At the r2SCAN with HSE06's opening level, a-SiO2/largely crystalline HfO2 with a dipole layer of mixed oxide, 75% Ba plus 25% Ti (remark: a learned potential made the glass) shows a calculated VBM-to-CBM gap of the slab of 4.473 eV.
At the r2SCAN with HSE06's opening level, a-SiO2/largely crystalline HfO2 with a dipole layer of mixed oxide, 75% B plus 25% Ce (remark: a learned potential made the glass) shows a calculated VBM-to-CBM gap of the slab of 2.750 eV.
At the r2SCAN with HSE06's opening level, a-SiO2/largely crystalline HfO2 with a dipole layer of mixed oxide, 75% Sc plus 25% Mg (remark: a learned potential made the glass) shows a calculated VBM-to-CBM gap of the slab of 4.926 eV.
At the r2SCAN with HSE06's opening level, amorphous SiO2/largely crystalline HfO2 with an oxide layer of 75% Ag and 25% Mg (remark: a learned potential made the glass) shows a calculated VBM-to-CBM gap of the slab of 3.374 eV.
At the r2SCAN with HSE06's opening level, the CaO_x-layered amorphous SiO2/largely crystalline HfO2 stack (remark: a learned potential made the glass) shows a calculated VBM-to-CBM gap of the slab of 4.898 eV.
At the r2SCAN with HSE06's opening level, a-SiO2/largely crystalline HfO2 with a dipole layer of mixed oxide, 50% Ba plus 50% Te (remark: a learned potential made the glass) shows a calculated VBM-to-CBM gap of the slab of 4.221 eV.
According to r2SCAN with HSE06's opening, amorphous SiO2/largely crystalline HfO2 with an oxide layer of 50% Al and 50% Hg (remark: a learned potential made the glass) has a calculated VBM-to-CBM gap of the slab of 2.969 eV.
At the r2SCAN with HSE06's opening level, a-SiO2/largely crystalline HfO2 with a dipole layer of mixed oxide, 50% C plus 50% Sr (remark: a learned potential made the glass) shows a calculated VBM-to-CBM gap of the slab of 4.734 eV.
According to r2SCAN with HSE06's opening, a-SiO2/largely crystalline HfO2 with a dipole layer of mixed oxide, 50% La plus 50% Zr (remark: a learned potential made the glass) has a calculated VBM-to-CBM gap of the slab of 5.050 eV.
At the r2SCAN with HSE06's opening level, a-SiO2/largely crystalline HfO2 with a dipole layer of mixed oxide, 75% Dy plus 25% Ta (remark: a learned potential made the glass; 4f levels left out) shows a calculated VBM-to-CBM gap of the slab of 4.969 eV.
According to r2SCAN with HSE06's opening, amorphous SiO2/largely crystalline HfO2 with an oxide layer of Nb, at 10.9×10¹⁴ cations/cm² (remark: a learned potential made the glass; this method failed its lab check) has a calculated VBM-to-CBM gap of the slab of 4.011 eV.
According to r2SCAN with HSE06's opening, a-SiO2/largely crystalline HfO2 with a dipole layer of mixed oxide, 75% Ga plus 25% Mo (remark: a learned potential made the glass) has a calculated VBM-to-CBM gap of the slab of 3.572 eV.